DFT results

When AgSc<sub>2</sub>S<sub>4</sub> (Fd-3m, No. 227) is calculated with r²SCAN, the bare intraband plasma frequency ħω_p is 2.56 eV, the energy of the lowest-lying plasmon is 1.47 eV, the width of the transparency window above the plasmon is 0.00 eV, the solar absorptivity of the opaque material is 69 %, the T<sub>lum</sub> (film thickness 10 nm) is 84 % and the interband ε<sub>2</sub> averaged over 800–2500 nm is 8.0.
We ran r²SCAN on La<sub>2</sub>Mg<sub>3</sub>Sn<sub>4</sub> (Cmce, No. 64) and found that its bare intraband plasma frequency ħω_p is 3.43 eV, its lowest principal unscreened plasma frequency is 2.30 eV, its energy of the lowest-lying plasmon is 12.68 eV, its quasi-static Q<sub>LSPR</sub> (−ε<sub>1</sub>/ε<sub>2</sub>) at 633 nm is 0.07, its solar absorptivity of the opaque material is 41 % and its T<sub>lum</sub> (film thickness 10 nm) is 22 %.
We ran r²SCAN on Ta<sub>4</sub>W<sub>3</sub>Mo<sub>4</sub> (C2/m, No. 12) and found that its bare intraband plasma frequency ħω_p is 6.13 eV, its lowest principal unscreened plasma frequency is 5.42 eV, its energy of the lowest-lying plasmon is 15.13 eV, its quasi-static Q<sub>LSPR</sub> (−ε<sub>1</sub>/ε<sub>2</sub>) at 633 nm is 0.16, its solar absorptivity of the opaque material is 34 % and its T<sub>lum</sub> (film thickness 10 nm) is 18 %.
We ran r²SCAN on Mg<sub>8</sub>Ir (I4/mmm, No. 139) and found that its bare intraband plasma frequency ħω_p is 5.33 eV, its lowest principal unscreened plasma frequency is 5.08 eV, its energy of the lowest-lying plasmon is 12.62 eV, its quasi-static Q<sub>LSPR</sub> (−ε<sub>1</sub>/ε<sub>2</sub>) at 633 nm is 0.67, its solar absorptivity of the opaque material is 26 % and its T<sub>lum</sub> (film thickness 10 nm) is 19 %.
We ran r²SCAN on Sr3Pt4As4 (Pmmm) and found that its bare intraband plasma frequency ħω_p is 3.03 eV, its lowest principal unscreened plasma frequency is 2.48 eV, its energy of the lowest-lying plasmon is 13.68 eV, its quasi-static Q<sub>LSPR</sub> (−ε<sub>1</sub>/ε<sub>2</sub>) at 633 nm is 0.05, its solar absorptivity of the opaque material is 54 % and its T<sub>lum</sub> (film thickness 10 nm) is 43 %.
We ran r2SCAN+rVV10 on Ag3 Br6 I2 Th1 (C2/m) and found that its bare intraband plasma frequency ħω_p is 1.26 eV, its lowest principal unscreened plasma frequency is 1.12 eV, its energy of the lowest-lying plasmon is 13.21 eV, its solar absorptivity of the opaque material is 86 %, its T<sub>lum</sub> (film thickness 10 nm) is 92 % and its energy width ΔE of the hyperbolic window is 0.10 eV.
When ullmannite-type PdSbTe is calculated with r²SCAN, the bare intraband plasma frequency ħω_p is 3.70 eV, the energy of the lowest-lying plasmon is 17.44 eV, the solar absorptivity of the opaque material is 43 %, the T<sub>lum</sub> (film thickness 10 nm) is 20 % and the interband ε<sub>2</sub> averaged over 800–2500 nm is 31.
We ran r²SCAN on Cu2AuGa (P4/mmm) and found that its bare intraband plasma frequency ħω_p is 8.63 eV, its lowest principal unscreened plasma frequency is 8.24 eV, its energy of the lowest-lying plasmon is 13.37 eV, its quasi-static Q<sub>LSPR</sub> (−ε<sub>1</sub>/ε<sub>2</sub>) at 633 nm is 0.91, its solar absorptivity of the opaque material is 23 % and its T<sub>lum</sub> (film thickness 10 nm) is 31 %.